Computed values

formula & symmetry & case & theory & remark & result \\
\hline
Pt3Tl7 & Im-3m & - & OFR2 & doubtful & average DOS within approximately ±0.4 eV of the Fermi level 0.352 states/eV per atom \\
IrRh3Al12 & Imm2 & +3.6% shear strain between [100] and [001] & DFT (r2SCAN) & - & average DOS within approximately ±0.4 eV of the Fermi level 0.187 states/eV per atom; strain energy 3.249 meV atom⁻¹; shearing stress 1.849 GPa \\
Ta1 Ti1 W2 & Pm-3m & - & DFT-LDA & - & average DOS within approximately ±0.4 eV of the Fermi level 1.162 states/eV per atom \\
Hf3 Se5 Te3 Ti1 & P3m1 & under uniaxial strain of +2.4% in the [1-100] direction & r²SCAN+rVV10 & - & average DOS within approximately ±0.4 eV of the Fermi level 0.268 states/eV per atom \\
Fe3 Ta1 & Fm-3m & - & DFT (r2SCAN) & - & average DOS within approximately ±0.4 eV of the Fermi level 0.637 states/eV per atom; spin polarisation in the vicinity of the Fermi level 4.24 %; modulus of rigidity (Hill average) 72.71 GPa; Young's modulus (Voigt–Reuss–Hill average) 192.1 GPa; highest phonon frequency at q = 0 for the cell used in the calculation 269.1 1/cm; largest atomic spin magnetic moment 2.793 μB \\
Ag2 Cd1 Pb1 S1 Se3 & Amm2 & - & MS0 & - & average DOS within approximately ±0.4 eV of the Fermi level 0.434 states/eV per atom \\
Ni3 Pb4 Pd1 Pt4 & I4mm & -1.5% (100) biaxial strain & TM & - & average DOS within approximately ±0.4 eV of the Fermi level 0.751 states/eV per atom \\
Ti4Ru2NiAl9 & P4mm & +2% uniaxial strain along [001] & rMS-RPBEl & - & average DOS within approximately ±0.4 eV of the Fermi level 0.660 states/eV per atom \\
La3 Pd4 Si4 & Immm & - & TM & - & average DOS within approximately ±0.4 eV of the Fermi level 0.682 states/eV per atom \\
Cu2GeSe3 & Fdd2 & at 6 GPa & optB88-vdW & - & average DOS within approximately ±0.4 eV of the Fermi level 0.114 states/eV per atom \\
Au1 Co4 Cu5 Hf6 & Amm2 & - & DFT (r2SCAN) & - & average DOS within approximately ±0.4 eV of the Fermi level 0.678 states/eV per atom \\
Al3 Mn1 & P4_2/mnm & - & BLYP & - & average DOS within approximately ±0.4 eV of the Fermi level 0.361 states/eV per atom; spin polarisation in the vicinity of the Fermi level 18.48 %; largest atomic spin magnetic moment 0.930 μB \\